Q: What does PBEsol give for CdZn3O4 in Cm?
A: The bulk modulus is 130 GPa.

Task: estimate the PBEsol result for trigonal InAuPdSb in P3m1.
Answer: bulk modulus 108 GPa

Task: estimate the PBE result for cubic potassium iodide in Fm-3m.
Answer: bulk modulus 11 GPa
In the lab, it shows a bulk modulus of 11.7 GPa (NaCl structure, 298 K, adiabatic).

Q: What does PBEsol give for GaAlN2 in R3m (+1.6% biaxial strain in the (0001) plane)?
A: The bulk modulus is 175 GPa.